V_In in bixbyite In₂O₃ [Ia3̄, #206] (charge +1, spin 1, on the In site with 6 O at a mean 2.19 Å, about C1 symmetry, nucleus: In with 6 O at 2.07 to 2.29 Å, 2.29 Å from the atom with the most spin) was studied in r²SCAN on HSE06 geometries (remark: a lower, rearranged state exists; the state is in doubt; the sign means little, as η is near 1), where its C_Q(¹¹⁵In) equals 139 MHz. Within HSE06 hybrid DFT, Sb_Ga in InGaZnO₄ [P2/m, #10] (Ga and Zn ordered in rows, charge +1, spin 1/2, about Cs symmetry, nucleus: In with 6 O at 2.15 to 2.27 Å, 3.78 Å from the atom with the most spin) (remark: this charge is never the stable one) is found to have a C_Q(¹¹⁵In) of 210 MHz, an asymmetry parameter η of 0.48, a site spin magnetisation (Voronoi-cell integration) of 0.004 electrons, a s-orbital spin population in the atom's PAW sphere of 0.002 electrons, a net p-electron spin within the atom's projector augmented-wave sphere of 0.001 electrons and a d contribution to the site's PAW-sphere spin magnetisation of 0.001 electrons.